First-principles data

MgCaS$_{2}$ (space group #166) was studied in PBEsol+D3, where its formation energy equals -2.03 eV/atom.
Within DFT (r2SCAN), Mg2Zn3S3Te2 (space group R3m) (remark: doubtful) is found to have a lattice thermal conductivity along the c axis at 300 K of 3.734 W/(m K).